Calculated properties

formula	space group	theory	remark	enthalpy of formation [eV atom⁻¹]
monoclinic B$_6$N$_5$As	Cm, No. 8	DFT (PBEsol)	-	-0.65
trigonal Sn$_3$ZrS$_4$Se$_4$	P-3m1, No. 164	DFT-LDA	doubtful: it includes the strain energy of another functional's geometry	-0.69
tetragonal Al$_7$As$_6$Sb	I-4m2, No. 119	PET-OMAD-S (machine-learned potential)	-	-0.37
monoclinic Ni$_2$InSb	P2$_1$, No. 4	r2SCAN meta-GGA	doubtful: it includes the strain energy of another functional's geometry	0.01